formula  space group  system  theory  remark  result
SiSn  Imm2  neutral silicon-site vacancy (VSi) (site 3 of 3), 30-site supercell, μ_Si at the Si-rich limit  PET-MAD-S 1.6 (machine-learned potential)  -  ΔE$_f$ 1.15 eV
Cd$_3$Br$_4$Cl$_2$  P$\bar{1}$  -  rev-vdW-DF2  -  volume per atom 27.9 Å3/atom
Ta$_2$As$_3$P  Cm  -  DFT (PBEsol)  -  separation of the closest pair of atoms 2.410 Å
hexagonal close-packed Al  -  substitutional cadmium atom (CdAl), substitution level 1/48  DFT (PBEsol)  -  energy of substitution 0.69 eV
Al$_2$GaInO$_6$  R3  -  MS2  doubtful: it includes the strain energy of another functional's geometry  enthalpy of formation -2.37 eV atom⁻¹
AlInSe$_2$  -  two-dimensional crystal  DFT (PBEsol)  -  mean NN distance 2.504 Å; vertical height h between the lowest and highest atoms 5.303 Å; a-axis length 3.847 Å; length of lattice vector b 20.03 Å; mean separation ⟨d⟩ between aluminum and its 4 closest neighbors 2.500 Å
Co3Ag  Pmmn  -  DFT (PBEsol)  -  enthalpy of formation 0.33 eV atom⁻¹
PdAs2  I4/mmm  sheet, 2 layers  PBE+D3(BJ)  -  mean NN distance 2.709 Å; vertical height h between the lowest and highest atoms 9.927 Å; average interlayer distance d 6.288 Å